| Crystal | Space group | Functional | Remark | Formation energy [eV/atom] |
|---|---|---|---|---|
| CdFeO2 | P4/mmm | r2SCAN+rVV10 | doubtful: it includes the strain energy of another functional's geometry | -1.20 |
| HfPt4Si3 | Pm, no. 6 | revTPSS | doubtful: it includes the strain energy of another functional's geometry | -0.71 |
| FeNi2Pt | Pmmm, no. 47 | r2SCAN+rVV10 | doubtful: it includes the strain energy of another functional's geometry | -0.14 |
| BaCaO6Zr2 | Cmmm, no. 65 | SevenNet-0 (machine-learned potential) | - | -3.20 |